compound  system  method  remark  result
CCCHCCC* dissociation into CHCCC* and C2* on Mo(321)  -  r²SCAN+rVV10//rev-vdW-DF2  the same calculation in rev-vdW-DF2 missed its lab check  activation barrier from the adsorbed reactant 0.68 eV
the reaction Mo(HF)(NH)F2* → Mo(NH)F2* + HF* on Mo/N-terminated β-Mo2N(001)  -  rev-vdW-DF2  this method missed its lab check  activation barrier from the adsorbed reactant 0.40 eV
Rh(C2H5)Cl2(ads) → RhCl2(ads) + C2H5(ads) on mixed-terminated (Al/Rh) RhAl(110)  -  optB88-vdW//rev-vdW-DF2  the same calculation in rev-vdW-DF2 missed its lab check  activation barrier from the adsorbed reactant 0.90 eV
the reaction AlH(CH3)* → AlH* + CH3* on Al/Sc-terminated Al3Sc(111)  -  rev-vdW-DF2  this method missed its lab check  activation barrier from the adsorbed reactant 1.28 eV
loss of a C atom from CCHC* to the Ir(111) surface, leaving CHC* + C*  -  rev-vdW-DF2  this method missed its lab check  activation barrier from the adsorbed reactant 1.20 eV
the reaction Ni(CO)4* → Ni(CO)3* + CO* on Ni/Si-terminated NiSi(010) (axes b < a < c)  -  rev-vdW-DF2  this method missed its lab check; it probably has a faster way to split  activation barrier from the adsorbed reactant 0.24 eV; energy of the transition state relative to the gas-phase reactant -1.33 eV
Ir(PF3)2* → Ir(PF3)* + PF3* over the Si-terminated (011) facet of IrSi (b < a < c)  -  r²SCAN+rVV10//rev-vdW-DF2  the same calculation in rev-vdW-DF2 missed its lab check  activation barrier from the adsorbed reactant 1.41 eV
elementary step *SiH2N(C(CH3)(NCH(CH3)2))(CH(CH3)2) → *SiHN(C(CH3)(NCH(CH3)2))(CH(CH3)2) + *H on the Co/Si termination of CoSi2(110)  -  RPBE//rev-vdW-DF2  -  activation barrier from the adsorbed reactant 0.15 eV
the reaction cyclo[CH2CH2CH2CHCH2CH2CHCH]* → cod* + H* on Al/Ir-terminated IrAl(110)  cod: 1,5-cyclooctadiene  rev-vdW-DF2  this method missed its lab check; the barrier may be too low, as DFT didn't follow the whole path  activation barrier from the adsorbed reactant 0.66 eV
decomposition of surface-bound SiH3N(CH3)2 to surface-bound N(CH3)2 and SiH3 on silicon-terminated C54-TiSi2(111)  -  optB88-vdW//rev-vdW-DF2  the same calculation in rev-vdW-DF2 missed its lab check; only an estimate, as no saddle converged  activation barrier from the adsorbed reactant 0.32 eV; energy of the transition state relative to the gas-phase reactant -0.64 eV
Pt(PF3)4* → Pt(PF3)3* + PF3* over the Si-terminated (011) facet of PtSi (b < a < c)  -  rev-vdW-DF2  this method missed its lab check; DFT didn't follow the whole path  activation barrier from the adsorbed reactant 0.45 eV; energy of the transition state relative to the gas-phase reactant -0.07 eV
SiBr2Cl2* → SiBr2Cl* + Cl* on the Mo/Si-terminated (110) surface of tetragonal MoSi2  -  rev-vdW-DF2  this method missed its lab check; the barrier may be too low, as DFT didn't follow the whole path  activation barrier from the adsorbed reactant 0.37 eV; energy of the transition state relative to the gas-phase reactant -1.91 eV
CH3C(C)CC(CH3)CO* dissociation into CH3C(C)CCCH3* and CO* on Ru(10-11)  -  rev-vdW-DF2  this method missed its lab check  activation barrier from the adsorbed reactant 1.06 eV
the reaction Rh(CH2CHCH2)(CO)2* → Rh(CH2CHCH2)(CO)* + CO* on Si-terminated MnP-type RhSi(011) (axes b < a < c)  -  optB88-vdW//rev-vdW-DF2  the same calculation in rev-vdW-DF2 missed its lab check  activation barrier from the adsorbed reactant 0.42 eV; energy of the transition state relative to the gas-phase reactant -2.31 eV
reaction Al(Me-amd)(C2H5)* → Al(Me-amd)* + C2H5* on Al-terminated θ-CuAl2(001)  Me-amd: N,N'-dimethylacetamidinate  RPBE//rev-vdW-DF2  -  activation barrier from the adsorbed reactant 1.02 eV
reaction Al(CH3CH(CH2)CH3)2(Cp)* → Al(CH3CH(CH2)CH3)(Cp)* + CH3CH(CH2)CH3* on Al-terminated RuAl(100)  -  optB88-vdW//rev-vdW-DF2  the same calculation in rev-vdW-DF2 missed its lab check  activation barrier from the adsorbed reactant 0.72 eV; energy of the transition state relative to the gas-phase reactant -1.21 eV